DFT results

Q: What does r²SCAN+D3(BJ)-ATM give for Ta₂ZnN₄ [Fd3̄m]?
A: The formation enthalpy is -1.02 eV/atom.

Task: estimate the MS2 result for ZrTaSi₄ [Cm] (remark: doubtful: it includes the strain energy of another functional's geometry).
Answer: formation enthalpy 0.05 eV/atom

Task: estimate the vdW-DF3-opt2 result for Zn₂PdBaSi [I4mm].
Answer: formation enthalpy -0.44 eV/atom

Q: What does MS1 give for InZrTi [P6₃/mmc]?
A: The formation enthalpy is -0.30 eV/atom.

Q: What does DFT-LDA give for ordered Mg₀.₂Zn₀.₈Te [I4̄m2]?
A: The formation enthalpy is -0.47 eV/atom.

Task: estimate the optPBE-vdW result for PbSe [P6₃mc].
Answer: formation enthalpy -0.39 eV/atom
In the lab, PbSe (Fm-3m) shows a formation enthalpy of -102.9 kJ/mol (298 K).

Q: What does r2SCAN meta-GGA give for Al₂In₂SbAs₃ [P4̄m2]?
A: The formation enthalpy is -0.42 eV/atom.

Q: What does MS-PBEl give for InGa₃NAs₃ [Pmm2] (remark: doubtful: it includes the strain energy of another functional's geometry)?
A: The formation enthalpy is -0.08 eV/atom.